Crystal; Space group; System; experiment; Functional; Remark; Result
La3YSc2O9; Cm; N(O) center (site 3 of 9), 1 in every 27 substituted; -; DFT-r2SCAN; -; "a-axis length 13.09 Å; cell parameter along the b axis 3.885 Å; unit cell dimension c 9.610 Å; ⟨d⟩ from the doped site to its 7 NNs 2.590 Å; relative change in mean atomic volume 0.154 %"
Ag5Cu4; R3; Li substituting for Ag (site 1 of 3), 1 in 20; -; r²SCAN+SOC; -; DOS near EF (about ±0.4 eV) 0.274 states/eV per atom
Hf2PdCu2; P4/mbm; Cd substituting for Pd, 1 in 6; -; HSE12s; -; DOS near EF (about ±0.4 eV) 0.663 states/eV per atom
Mg2V3O8; C2/m; -; -; DFT-PBEsol; -; calculated band gap 0.0 eV
PdPtPTe3; C2/m; -; -; MACE-MPA-0 (machine-learned potential); -; "polycrystalline shear wave velocity 1.562 km s⁻¹; θD^el 179.0 K"
Mg2Zn5O7; Cm; neutral O vacancy (site 5 of 7), 28-atom cell, from the pure elements; -; DFT-HSE06; -; defect formation enthalpy ΔHf 4.0 eV
HfSnPtSe6; R3; 2D sheet, 2-layer; -; SOGGA; -; CBM depth below vacuum 4.8 eV
Sr4MnRe3Si4; I-42m; -; -; DFT-PBEsol; not the ground state; magnetization M 0.3 μ_B/atom
RbCrSe2; R-3m; -; -; DFT-PBEsol; -; volume per atom 24 Å3/atom
Zr6RuIn; R-3; (10-10) facet, 9.3 Å thick layer; -; GAM; -; DOS near EF (about ±0.2 eV) 1.235 states/eV per atom
Pb3O4; Pbam; -; Pb3O4 (P42/mbc): band gap 2.1 eV (n-type); DFT (LDA); -; "calculated maximum bandgap in the neighbourhood of the Fermi energy 0.935 eV; calculated HOMO-LUMO energy gap ΔEHL 0.935 eV"
Ag4Cu3; I4/mmm; (001) facet, 12.6 Å thick layer; -; SCAN+rVV10; -; E_vac − EF 4.3 eV
CuGaOS; P2_1/c; (110) facet, 8.9 Å thick layer; -; DFT-PBEsol; -; E_vac − E_VBM 5.4 eV
Sc2S; P4/nmm; -; -; DFT-PBEsol; -; volume per atom 20 Å3/atom
Co2P2O7; P2_1/c; (010) facet, 14.5 Å thick layer; -; DFT-PBEsol; not the ground state; magnetization M 0.5 μ_B/atom
Ru5Ni3; P3m1; (11-20) facet, 6.6 Å thick layer; -; DFT-PBEsol; -; DOS near EF (about ±0.2 eV) 1.578 states/eV per atom
Fe2PtPdNi2; P4/mmm; -; -; WC; -; magnetization M 1.3 μ_B/atom
Cs2LiCrBr6; P-3m1; (10-10) facet, 6.4 Å thick layer; -; DFT-PBEsol; -; CBM depth below vacuum 3.6 eV
YBiO4; I4_1/amd; -; -; DFT-r2SCAN; -; calculated band gap 1.4 eV
CoCr2Te4; C2/m; (001) surface, 11.6 Å film; -; r²SCAN+rVV10; doubtful: it includes the strain energy of another functional's geometry; surface energy σ 1.1 J m⁻²
Cu2Co8Ni; C2/m; -; -; HSE03; -; calculated band gap 0.0 eV
In3Al5PAs7; R3m; neutral Al(In) center (site 1 of 3), 48-atom supercell, referenced to the pure elements; -; OFR2; doubtful: it includes the strain energy of another functional's geometry; defect formation enthalpy ΔHf -0.6 eV
Hf5Fe4Al; P4/mmm; Zr(Hf) center (site 1 of 3), 1 in every 20 substituted; -; DFT-PBEsol; -; "a-axis length 3.119 Å; unit cell dimension c 16.05 Å; ⟨d⟩ from the doped site to its 8 NNs 2.701 Å; relative change in mean atomic volume 0.151 %"
Au8Ag3In2; Cmmm; -; -; r²SCAN+SOC; -; DOS near EF (about ±0.4 eV) 0.300 states/eV per atom